Simulation summary

r2SCAN+rVV10 gives methylsilane adsorbed on dried amorphous SiO2, with strained, exposed Si and 1.4 free OH per nm² (1.45 nm² cell) (remark: one patch of a glass that a learned potential made; the slab has a lower form) a shift in the slab cell's dipole moment caused by adsorption (positive end towards vacuum counted as positive) of 0.12 e Å, a zero-point energy correction to the adsorption energy of 0.03 eV and an adsorption entropy from harmonic vibrational frequencies at 250 °C and 1 bar of -130 J/(mol K).